Calculated properties

| Compound | Functional | Remark | Result | expt. |
|---|---|---|---|---|
| Pmn21 Ag3PS4(010) on Fm-3m CaF2(111) | r²SCAN+rVV10 with HSE06 band edges | - | valence band step from the substrate to the film 3.96 eV; conduction band step from the substrate to the film -3.24 eV | - |
| Ag(111) on In2O3(0001) (corundum structure) | r²SCAN+rVV10 with HSE06 band edges | - | n-type Schottky barrier height 0.20 eV | Ag on In2O3: Schottky barrier for electrons 0.22 eV (single crystal, melt-grown, cleaved in ultrahigh vacuum) |
| rutile IrO2(100) on top of palmierite-type Sr3V2O8(01-12) | r²SCAN+rVV10 | this method failed a lab check: work of separation | work of separation per unit area 1.78 J m⁻² | - |
| Pm-3m LaSn3(110) on Pm-3m BaNbO3(110) | r²SCAN+rVV10 | - | work of separation per unit area 1.15 J m⁻²; shortest film–substrate distance 2.30 Å; contact potential difference (CPD) 0.28 eV | - |